| Formula | Symmetry | Functional | Result |
|---|---|---|---|
| KNaLi2Se2 | P4mm | PET-OMat-S (machine-learned potential) | shear modulus (Hill average) 13.21 GPa; Young's modulus (Hill average) 33.20 GPa; elastic constant C11 53.59 GPa; elastic constant C12 7.73 GPa; elastic constant C13 17.61 GPa; elastic constant C33 23.01 GPa |
| IrAgRuAl9 | P4mm, tetragonal | MACE-MPA-0 (machine-learned potential) | shear modulus (Hill average) 26.06 GPa; Young's modulus (Hill average) 73.20 GPa; elastic constant C11 175.8 GPa; elastic constant C12 101.7 GPa; elastic constant C13 104.5 GPa; elastic constant C33 176.1 GPa |
| In2Al2P3As | Pm | r²SCAN+rVV10 | shear modulus (Hill average) 39.60 GPa; Young's modulus (Hill average) 101.5 GPa; Poisson's ratio (Hill average) 0.281; Vickers hardness (empirical estimate) 5.980 GPa; longitudinal speed of sound in a polycrystal 5.702 km/s |
| L1₂-ordered AgPt3 | - | PET-OMat-S (machine-learned potential) | shear modulus (Hill average) 56.61 GPa; Young's modulus (Hill average) 154.6 GPa; elastic constant C11 235.1 GPa; elastic constant C12 169.5 GPa; elastic constant C44 81.62 GPa |